In3AsTe3 (Pmm2)
functional: HSE06
volume: 34.5 A^3/atom

TaNbSe2Br2 (Pmn21)
functional: optB86b-vdW
density: 7.37 g/cm³
energy above the convex hull of competing phases: 32 meV/atom

La2Yb2Sb3 (I213)
functional: r2SCAN
remark: the magnetic order is undecided
maximum local moment m_max: 0.16 μB
magnetisation μ0M: 0.04 T
absolute DOS spin polarization at EF: 46 %
E(lowest non-FM order) − E(FM): 3 meV per magnetic atom

LiBe2BS4 (Pc)
functional: r2SCAN
density: 2.33 g/cm³
crystal binding energy relative to isolated atoms: 4.42 eV per atom

Ca3Ta4O12F2 (R-3m)
functional: HSE06, of the electrons alone, at long wavelengths
birefringence δ: 0.046
index of refraction: 1.961

Cs2Rb3AgSb2 (R3m)
functional: r2SCAN+rVV10, harmonic
one-dimensional root-mean-square displacement of rubidium at 298 K from dispersion-corrected r2SCAN: 0.191 Å

Lu7Y2Cu6 (I4/mmm)
functional: r2SCAN
maximum zone-center phonon frequency without the nonanalytic correction: 138 cm-1
min. optical phonon freq.: 23 cm-1
vibrational frequency of yttrium moving in phase with its own copies: 91 cm-1

LiBBr4 (Cmcm)
functional: HSE06
calculated band gap: 4.98 eV

Li2PtH4 (I4/mmm)
functional: r2SCAN+rVV10
magnetization M: 0.00 Bohr magnetons per atom

RbNaPb2O3 (R32)
functional: r2SCAN
ΔHf: -1.38 eV per atom

Ruddlesden-Popper Ba2ZrS4
functional: r2SCAN+rVV10
ΔHf: -2.25 eV per atom

Rb2Ti3O7 (R-3m)
functional: PBEsol, of the electrons alone, at long wavelengths
index of refraction: 2.058
birefringence δ: 0.120

monoclinic indium monoselenide
functional: r2SCAN+rVV10
average effective mass of the heavier carrier: 0.34 m0

SrInAsO (R3m)
functional: the Wannier-Mott model (on r2SCAN's masses and permittivity)
exciton binding energy Eb (Wannier–Mott model): 0.027 eV
a_exc (Wannier-Mott): 39.6 Å

Mg15H22F8 (C2/m)
functional: r2SCAN, on the structure from HSE06
high-frequency dielectric constant calculated with r2SCAN: 2.19

MoS2 (molybdenum disulfide) (P63/mmc)
functional: r2SCAN
magnetization M: 0.00 Bohr magnetons per atom

CsInTiCl6 (F-43m)
functional: the Bethe-Salpeter equation (on r2SCAN's bands)
BSE-calculated electron–hole binding energy of the lowest-lying spin-singlet exciton: 0.493 eV
exciton singlet–triplet splitting: 68.6 meV

Y2ZrMoO8 (P4/nbm)
functional: HSE06
volume: 12.5 A^3/atom

CsTaO3 (Pm-3m)
functional: r2SCAN
magnetization M: 0.00 Bohr magnetons per atom

ZnB2N2 (P-3m1)
functional: r2SCAN+rVV10
density: 3.66 g/cm³
energy above the convex hull of competing phases: 29 meV/atom
crystal binding energy relative to isolated atoms: 5.87 eV per atom
total DOS at the Fermi energy: 0.05 per eV per atom

Th3Ru (Cmcm), wavelength: 633, thickness: 10
functional: PBEsol
minimum principal-axis plasma energy ħω_p,min: 3.29 eV
middle principal plasma frequency normalised by the highest: 0.64
reflectance R at λ = 633 nm: 70 %
−Re(ε)/Im(ε) at a wavelength of 633 nm: 0.59
CIE L*: 86
CIELAB a*: 1

CsSbAsF7 (P1)
functional: r2SCAN, static, by perturbation theory
static powder d_eff: 1.56 pm/V
static SHG d_max (parallel polarizations): 3.07 pm/V

LiPd2Sb (Fm-3m)
functional: r2SCAN
volume: 15.8 A^3/atom

MgF6 (I4/mmm)
functional: r2SCAN
magnetization M: 0.00 Bohr magnetons per atom